1. adsorbate-free Co (0001) facet, C atom (bonded to H and 2 C, and to Co of the surface; one of 4 alike) of intact adsorbed CoCp2, adsorbate coverage of 1.19 per nm²: PBEsol ΔSCF on r²SCAN+rVV10 geometries (remark: its lab check passed, but had no case like this; partly dissociated, with a bond stretched by over 18%; at best metastable, as a reacted form is lower) C 1s binding energy (referenced to the Fermi level, calibrated to one measured line) 283.90 eV
2. amorphous Ga-Zn-O with Ga:Zn = 1:2, O atom (bonded to 1 Ga and 3 Zn; 3.86 Å from the defect) at an O vacancy holding one H (charge +1; as H on metal; the missing O was bonded to 2 Ga and 1 Zn; nearest metals Zn at 1.9 Å, Ga at 2.0 Å, Ga at 2.4 Å, Zn at 3.2 Å and Ga at 3.3 Å): LAK on r²SCAN geometries (remark: such values missed their lab check; a learned potential made the glass) ¹⁷O NMR quadrupolar coupling parameter C_Q -1.98 MHz
3. amorphous In-Ga-Zn-O (In:Ga:Zn = 2:1:3), Zn atom (bonded to 4 O at 1.97 to 2.03 Å), pristine, quenched model 4: HSE06 on r²SCAN geometries (remark: such values missed their lab check; a learned potential made the glass) C_Q (e²qQ/h) of ⁶⁷Zn -4.2 MHz
4. monoclinic Ga$_{2}$O$_{3}$, $\mathrm{Ca_{Ga}}$–$\mathrm{v_{O}}$ center, CN(Ga site) = 6 O at 2.00 Å on average, CN(O site) = 3 Ga at 1.87 Å on average, total moment 1 μ_B in the 0 charge state and 0 μ_B in the -1 charge state, using the metastable structure of the 0 charge state: r²SCAN (remark: one charge is never the lowest (negative U); such values missed their lab check) Franck–Condon relaxation energy in charge state 0 after a vertical transition from charge state -1 1.12 eV, Huang–Rhys factor for lattice relaxation after the charge-state change -1 → 0, evaluated in charge state 0 40, effective harmonic phonon energy of the q = 0 potential energy curve in the 0/-1 configuration coordinate diagram 23 meV, Franck–Condon relaxation energy in charge state -1 after a vertical transition from charge state 0 1.36 eV, Huang–Rhys factor for lattice relaxation after the charge-state change 0 → -1, evaluated in charge state -1 39, effective harmonic phonon energy of the q = -1 potential energy curve in the 0/-1 configuration coordinate diagram 30 meV
5. bare tetragonal SrTiO3(001), SrO-ended, ordered monolayer of C6H6O (R-OH → RO* + H*, R = phenyl, H* on a surface anion), 3.3 molecules per nm², 1 per cell: BEEF-vdW on rev-vdW-DF2 geometries (remark: this kind of calculation missed its lab check; such changes were mostly too negative) coating-induced work function change Δφ from the vacuum level shift under flat-band conditions 2.24 eV
6. α-quartz SiO2 (P3221), Hg on Si's site, charge +1, spin 3/2, about C1 symmetry, nucleus: O with 2 Si at 1.60 to 1.62 Å, 2.54 Å from the atom with the most spin: PBEsol on HSE06 geometries (remark: a lower, rearranged state exists; the ground state is unsure) isotropic hyperfine interaction with the oxygen-17 nucleus -5.77 MHz, anisotropic ¹⁷O hyperfine coupling constant b (A∥ = a + 2b) -3.04 MHz, nuclear quadrupole coupling constant of ¹⁷O -4.72 MHz, net spin within the atom's Voronoi cell 0.059 electrons
7. zinc blende AlAs, $\mathrm{Zn_{Al}}$, charge state -1: r²SCAN (remark: such values missed their lab check; one k-point can split like atoms by about 0.3 eV) ΔE$_{B}$(As 3d) relative to the perfect crystal (initial state, mean of 4 atoms 2.5 Å from the defect centre) -0.61 eV
8. the reaction Rh(CH2CHCH2)2* → Rh(CH2CHCH2)(CH2CHCH)* + H* on Rh(100): harmonic transition-state theory on r²SCAN+rVV10//rev-vdW-DF2 (remark: the same calculation in rev-vdW-DF2 missed its lab check on barriers) base-10 logarithm of the forward reaction rate constant in s⁻¹ at 200 °C 9.5, base-10 logarithm of the forward reaction rate constant in s⁻¹ at 300 °C 10.2, base-10 logarithm of the forward reaction rate constant in s⁻¹ at 400 °C 10.6, log10 of the reverse reaction rate per site in s⁻¹ at unit coverages and 300 °C 7.0
9. RhCl(CO)$_{2}$ + CH$_{3}$SH → Rh(CH$_{3}$S)(CO)$_{2}$ + HCl (gas-phase protonolysis): r²SCAN-D4//ωB97X-D3(BJ) (remark: the same calculation in ωB97M-V missed its lab check on transition metals' reaction enthalpies) Δ$_{r}$H(298 K) 1.9 kJ/mol
10. bare (110)-oriented W, band of the W-F stretch of F bonded to Mo and W (mixed with the antisymmetric Mo-F stretch of F bonded to Mo and W; 3 modes per cell) at the reacting site after the step MoF6 → MoF5* + F*, lateral cell size 1.1 nm²: PBEsol (remark: not checked against measurements; the product may have lower forms) infrared band strength per cell for out-of-plane polarisation 1.4 km/mol
11. parallel-plate capacitor of wurtzite-type AlN(0001) with both Pt(111) plates grounded, 8 cation planes thick, fcc Pt strained to fit the film, abrupt single-domain model, with 1 N added for each outermost cation at its top interface, at the bottom electrode: PBEsol with a finer k-mesh on r²SCAN+rVV10 geometries (remark: the same calculation in r2SCAN+rVV10 missed its lab check; an electrode reconstructed; includes any change in the interface's bonding) change in electron Schottky barrier height on polarization reversal (P away from minus toward the electrode) -0.11 eV
12. zinc-blende GaP (F-43m), N on P's site next to interstitial H, charge 0, spin 1/2, about C3v symmetry, nucleus: P with 4 Ga at 2.33 to 2.36 Å, 2.33 Å from the atom with the most spin, mean of 3 alike: r²SCAN on HSE06 geometries net spin within the atom's Voronoi cell 0.050 electrons